Simulation summary

formula	symmetry	case	functional	result
monoclinic hafnium oxide	-	pair made of a Ta atom occupying a Hf lattice site and an Al atom occupying a Hf lattice site, charge -1, spin 1/2, about C1 symmetry, nucleus: Ta with 7 O at 2.02 to 2.23 Å, part of the defect and with the most spin	HSE06	Voronoi spin population of the atom 0.656 electrons; integrated s spin density inside the atomic PAW sphere 0.077 electrons; p-projected spin magnetization within the atom's PAW sphere 0.002 electrons; atomic d spin population ρ<sub>d</sub> (PAW sphere) 0.645 electrons; f-orbital spin population in the atom's PAW sphere 0.001 electrons
4H-SiC	P63mc	Mg on Si's site next to P on C's site, 4H polytype, charge +1, spin 1, on the quasi-cubic site of C and the quasi-cubic site of Si, about Cs symmetry, nucleus: Si with 4 C at 1.85 to 1.88 Å, 1.85 Å from the atom with the most spin, mean of 2 alike, the higher in isotropic coupling's size of 2 such	PBEsol on HSE06 geometries	Voronoi spin population of the atom 0.008 electrons